{"compound": "monoclinic zirconium dioxide", "system": "N–Cl complex (NO–ClO), most stable geometry for each charge state", "method": "HSE06", "remark": "its two charges lie on unlike sites or axes; not checked against measurements", "(0/1−) acceptor level above the valence band [eV]": 4.98, "∂(ε(0/-1) − E_VBM)/∂P [meV/GPa]": 5, "pressure dependence of the (0/-1) level depth below E_C, d(E_C − E_T)/dP [meV/GPa]": -8}
{"compound": "OH-terminated amorphous SiO₂ (4.1 OH nm⁻²)", "system": "methoxo(methyl)bis(methylcyclopentadienyl)hafnium adsorbed on a full inhibitor layer of bis(dimethylamino)dimethylsilane (bound by SiMe2(NMe2)2 + H* → SiC4H12N* + C2H7N; 2.1 per nm²), less one molecule per cell,, 1.45 nm² supercell", "method": "ωB97M-V//r2SCAN+rVV10", "remark": "not checked against measurements; one patch of a glass that a learned potential made; the reference layer relaxed to a lower form; the slab has a lower form", "non-dissociative adsorption energy (negative if bound) [eV]": -1.05}
{"compound": "single Rh adatom at an A-type step on Rh(111) with Sn in every other edge site", "method": "RPBE", "remark": "the same calculation in r2SCAN+rVV10 missed its lab check on metal adatoms; the added element's arrangement is assumed", "adsorption energy at the step foot, relative to the free atom (negative = bound) [eV]": -4.612}
{"compound": "β-silicon nitride", "space_group": "P6₃/m, No. 176", "system": "P–O complex (PSi–ON), charge 0, on the N site with 3 Si at 1.73 Å, atom: Si with 1 O at 1.64 Å and 3 N at 1.73 Å, 1.6 Å from the defect", "method": "HSE06 ΔSCF on r2SCAN geometries", "remark": "such values missed their lab check; the frozen core may make Si's shifts 10 to 20% too large", "Si 2p binding energy shift with respect to the pristine bulk [eV]": 0.26}
{"compound": "vacuum-separated HfO₂ (110) slab containing 6 cation planes and constructed from the tetragonal structure (space group P42/nmc)", "system": "indices for (a, b, c) = (3.6, 3.6, 5.2) Å, 1 H₂O(ads) per 26 Å² on each side", "method": "LDA on r2SCAN+rVV10 geometries", "remark": "not checked against measurements", "energy of the parent bulk crystal relative to the bulk monoclinic (P21/c) phase [meV per cation]": 114.6}
{"compound": "two-atom system of uncharged Mo and Pt in free space", "system": "lowest-lying state found, measured from the free-atom dissociation limit", "method": "scalar-relativistic LDA", "remark": "not checked against measurements; lacks spin-orbit coupling, which matters here", "E_int at R = 1.1 Å [eV]": 145.9, "E_int at R = 1.2 Å [eV]": 88.33, "E_int at R = 1.3 Å [eV]": 52.73, "E_int at R = 1.4 Å [eV]": 30.31, "E_int at R = 1.5 Å [eV]": 16.36, "E_int at R = 1.6 Å [eV]": 7.761}
{"compound": "antipolar Pbca HfO₂ with a cation-site Sn fraction of 3.12% and an uncompensated O-site vacancy fraction of 3.12%", "system": "σ = 0, single SQS configuration, Hf₃₁SnO₆₂", "method": "PBEsol", "remark": "not checked against measurements", "calculated energy gap (counting any defect levels) [eV]": 1.6}
{"compound": "c-silicon", "system": "substitutional Pt (PtSi), charge +1, spin 1/2, about C3v symmetry, nucleus: Si with 4 Si at 2.35 to 2.36 Å, 5.88 Å from the atom with the most spin, mean of 3 alike", "method": "r2SCAN on HSE06 geometries", "Voronoi atomic spin population ρ [electrons]": 0.010}
{"compound": "the gas-phase dissociative electron attachment e⁻ + GeFI → GeF⁻ + I", "method": "B2GP-PLYP-D3(BJ)//ωB97X-D3(BJ)", "remark": "not checked against measurements", "thermodynamic threshold (T = 0 K) [eV]": 1.98}
{"compound": "molybdenum (Mo)", "space_group": "Im3̄m, No. 229", "system": "freestanding 3 nm (100) film, 19-monolayer film, J ∥ [011], 300 K", "method": "PBEsol on rescaled r2SCAN geometries", "remark": "not checked against measurements", "conductance per unit width in the ballistic limit (Fermi energy shifted by -0.2 eV) [G₀/nm]": 34.7, "conductance per unit width in the ballistic limit (Fermi energy shifted by -0.1 eV) [G₀/nm]": 32.1, "conductance per unit width in the ballistic limit (Fermi energy shifted by +0.1 eV) [G₀/nm]": 32.6, "conductance per unit width in the ballistic limit (Fermi energy shifted by +0.2 eV) [G₀/nm]": 36.6}
{"compound": "low-density amorphous structure of InGaZnO₄ at 5.24 grams per cubic centimetre", "system": "O atom (bonded to 1 In and 3 Zn; 3.98 Å from the defect) at interstitial H (charge +1; as a hydroxyl; nearest metals Zn at 2.4 Å, Zn at 2.4 Å, In at 2.7 Å, In at 2.7 Å and In at 2.7 Å)", "method": "HSE06 on r2SCAN geometries", "remark": "such values missed their lab check; a learned potential made the glass", "¹⁷O quadrupole coupling constant (C_Q) [MHz]": 1.78}
{"compound": "2H-MoSe2", "space_group": "P63/mmc", "system": "interstitial Mg", "method": "r2SCAN+rVV10", "remark": "a lower state may be missing", "number of singly occupied orbitals in the +2 charge state": 0.0, "number of singly occupied orbitals in the +1 charge state": 1, "number of singly occupied orbitals in the 0 charge state": 0.0, "Mg site-projected magnetic moment inside the PAW augmentation sphere, defect charge +1 [μB]": 0.04}
{"compound": "Cl substituting for Al at the Σ5 (310)[001] symmetric tilt grain boundary in θ-CuAl2", "system": "one solute atom per 0.91 nm²", "method": "RPBE", "remark": "not checked against measurements", "free-surface minus interface segregation energy per solute atom (Rice-Wang, negative = embrittling), with the most stable site on either fracture surface [eV]": -2.02}
{"compound": "alpha-aluminum oxide", "system": "B atom occupying an O lattice site (BO)", "method": "r2SCAN", "Q_Bader(B), q = -2 [e]": -2.87, "Q_Bader(B), q = -3 [e]": -3.44}
{"compound": "AlHI2 adsorbed on Al-terminated γ-TiAl(110)", "method": "r2SCAN+rVV10//rev-vdW-DF2", "remark": "the same calculation in rev-vdW-DF2 missed its lab check on binding energies; the slab's lower magnetic state isn't used", "harmonic free energy of adsorption at 10 Pa and 200 °C [eV]": -1.11, "harmonic free energy of adsorption at 10 Pa and 300 °C [eV]": -0.84, "harmonic free energy of adsorption at 10 Pa and 400 °C [eV]": -0.57}
{"compound": "C5H4C2H5 adsorbate layer on the nickel (111) surface", "system": "surface cell area 1.32 nm²", "method": "rev-vdW-DF2", "remark": "not checked against measurements; a forced packing, past saturation", "mean formation energy per adsorbate at 3.8 per nm², against CH₄(g) and H₂(g) [eV]": 6.16}
{"compound": "zinc-blende indium arsenide", "space_group": "F4̄3m, No. 216", "system": "Ga atom occupying an In lattice site (GaIn), μ_i = μ_i(pure element) for every species", "method": "r2SCAN+rVV10 with HSE06 band edges", "remark": "not checked against measurements", "formation energy with the Fermi level at midgap [eV]": -0.02, "ground-state defect charge for E_F − E_V = E_g/2 [e]": 0.00}
{"compound": "polar o-HfO₂ with 6.25% of the cations replaced by Si", "system": "(111) film with ε_xx = ε_yy = +1% in the film plane, one Hf₃₀Si₂O₆₄ SQS supercell, all polar units switched together via the tetragonal phase", "method": "r2SCAN+rVV10", "remark": "this method missed its lab check; the path passes a structure below both polar states; the tetragonal structure is distorted; real films switch at far lower fields", "intrinsic coercive field for forward switching, from the steepest slope of the energy path [MV/cm]": 35.2, "intrinsic coercive field from max. dE/dP along the path, backward switching [MV/cm]": 14.3}
{"compound": "SiGe (F-43m) with B on 3.7% of the Ge sites (8.7×10²⁰ cm⁻³)", "system": "ordered alloy, periodic array of neutral dopants, at the undoped r2SCAN lattice, no spin-orbit coupling", "method": "LAK on r2SCAN geometries", "remark": "not checked against measurements", "Fermi level penetration into the valence band (rigid bands of the pure host, same hole density) [eV]": 0.321, "DOS at the Fermi level in the rigid-band approximation (undoped host, same hole density) [per eV per cm³]": 4.4e+21}
{"compound": "wurtzite AlN", "space_group": "P63mc", "system": "C on N's site, net spin 0 μB at charge +3 and 1 μB at charge +2", "method": "r2SCAN", "remark": "one charge is never the lowest (negative U); the spin is unsure; one charge would lose its carrier to a band; such barriers missed their lab check, and real ones can be far lower", "classical thermal barrier for hole capture from the 1D configuration-coordinate model, starting charge state +2 [eV]": 0.43, "Marcus barrier for hole capture in charge state +2 [eV]": 0.40}
{"compound": "OH-terminated amorphous Ta₂O₅ (4.7 OH nm⁻²)", "system": "reaction O-H* + Ru(EtCp)2 → O-Ru(EtCp)* + EtCpH (Ru(EtCp)2 = bis(ethylcyclopentadienyl)ruthenium) at a full inhibitor layer of trimethoxy(propyl)silane (bound by Si(nPr)(OMe)3 + H* → SiC5H13O2* + CH4O; 1.6 per nm²), 1.27 nm² supercell", "method": "r2SCAN+rVV10", "remark": "an unconfirmed saddle; one patch of a glass that a learned potential made; the slab has a lower form", "Bader charge on the reacting O atom in the transition state [e]": -1.11, "Bader charge on the reacting H atom in the transition state [e]": 0.08, "Bader charge on the reacting Ru atom in the transition state [e]": 0.81, "Bader charge on the reacting C atom in the transition state [e]": -0.01}
{"compound": "clean W(110) surface", "system": "F atom (bonded to Mo, and to W of the surface; one of 2 alike) of intact adsorbed MoF6, surface concentration Γ = 0.88 nm⁻²", "method": "RPBE ΔSCF on r2SCAN+rVV10 geometries", "remark": "its lab check passed, but had no case like this; partly dissociated, with a bond stretched by over 18%; at best metastable, as a reacted form is lower", "F 1s core-level binding energy relative to E_F (calibrated against one experimental peak) [eV]": 684.38}
{"compound": "amorphous Ga-Zn oxide (Ga:Zn = 2:1)", "system": "O atom (bonded to 1 Ga and 2 Zn; to 2 Ga and 2 Zn without the defect; 2.51 Å from the defect) at an O vacancy holding one H (charge -1; as H on metal; the missing O was bonded to 2 Ga and 2 Zn; nearest metals Ga at 1.1 Å, Ga at 1.7 Å, Zn at 2.5 Å, Ga at 3.2 Å and Zn at 3.4 Å)", "method": "r2SCAN", "remark": "such values missed their lab check; a learned potential made the glass; metals trap two of the electrons, and in HSE06 such forms are almost never as stable as charge +1; includes a lasting rearrangement of the glass", "¹⁷O quadrupole coupling constant (C_Q) [MHz]": 4.46, "quadrupolar asymmetry": 0.88}
{"compound": "H/Ge(110)", "system": "reaction H* + H* → H2(g) (recombinative desorption) at two top atoms that surface each other across a trough (Ge-H and Sn-H), 1.36 nm² surface cell", "method": "HSE06-D3(BJ)//r2SCAN+rVV10 with a ωB97M-V cluster correction", "remark": "not checked against measurements", "energy of reaction to the separated products [eV]": 1.83, "E_rxn, adsorbed final state, no desorption [eV]": 1.69, "energy required to desorb the gaseous product [eV]": 0.14}